Computed values

r2SCAN gives MgZnAgF5 (Cmc21) an enthalpy of mixing ΔH<sub>mix</sub> from the Cmcm end members Mg<sub>2</sub>AgF<sub>5</sub> and Zn<sub>2</sub>AgF<sub>5</sub> of 0.052 meV per atom.
HSE06 gives Mg<sub>3</sub>ZnAg<sub>2</sub>F<sub>10</sub> (#8) an enthalpy of mixing ΔH<sub>mix</sub> from the Cmcm end members Mg<sub>2</sub>AgF<sub>5</sub> and Zn<sub>2</sub>AgF<sub>5</sub> of 0.122 meV per atom.